Within MS-B86bl, a neutral Ru-on-Cu antisite in Al₃CuRu [I4mm] (25-atom cell, from the pure elements) (remark: doubtful: it includes the strain energy of another functional's geometry) is found to have a formation energy E_f of -1.57 eV.
A neutral native Se interstitial in ZrSe₂Br₂ [C2/m] (30-atom cell, from the pure elements) was studied in rVV10, where its formation energy E_f equals 1.00 eV.
Within OFR2, a neutral As-site vacancy (site 5 of 8) in ordered Ga₀.₃₇₅Al₀.₆₂₅As [Pm] (64-atom cell, from the pure elements) (remark: doubtful: it includes the strain energy of another functional's geometry) is found to have a formation energy E_f of 4.13 eV.
A neutral Zr-site vacancy in TiZr₂S₆ [P3̄m1] (36-atom cell, from the pure elements) was studied in rVV10, where its formation energy E_f equals 8.59 eV.
A neutral Al-site vacancy in AlPt₄Mg₂Si₃ [P4̄m2] (40-atom cell, from the pure elements) was studied in SCAN+rVV10 (remark: doubtful: it includes the strain energy of another functional's geometry), where its formation energy E_f equals 2.05 eV.
A neutral As-site vacancy (site 3 of 4) in Ga₃In₅As₄Sb₄ [P1] (32-atom cell, from the pure elements) was studied in r2SCAN+SOC (remark: doubtful: it includes the strain energy of another functional's geometry), where its formation energy E_f equals 2.18 eV.
A neutral Ta-site vacancy (next to 1 Co, 4 Mo and 3 Ru) in CoRuMo₂Ta₄ [R3̄m] (32-atom cell, from the pure elements) was studied in SOGGA (remark: doubtful: it includes the strain energy of another functional's geometry), where its formation energy E_f equals 4.37 eV.
Within r2SCAN+D4, a neutral In-on-Ga antisite in famatinite-type In₀.₇₅Ga₀.₂₅As (32-atom cell, from the pure elements) (remark: doubtful: it includes the strain energy of another functional's geometry) is found to have a formation energy E_f of 0.11 eV.
A neutral Zn-on-Cd antisite (site 2 of 3) in ordered Cd₀.₃₇₅Zn₀.₆₂₅Se [Pmm2] (32-atom cell, from the pure elements) was studied in r2SCAN+D4, where its formation energy E_f equals -0.20 eV.
A neutral Sb-on-Ga antisite in Al₅GaAs₃Sb₃ [Pm] (48-atom cell, from the pure elements) was studied in PET-OMat-S (machine-learned potential), where its formation energy E_f equals 1.60 eV.
A neutral Sr vacancy in Sr2Rh4Sn3Bi [P-4m2] (30-atom cell, from the pure elements) was studied in DFT (PBEsol), where its formation energy E_f equals 3.49 eV.
A neutral Co-on-P antisite in MoCoP₂ [P6₃/mmc] (32-atom cell, from the pure elements) was studied in SevenNet-l3i5 (machine-learned potential), where its formation energy E_f equals 1.78 eV.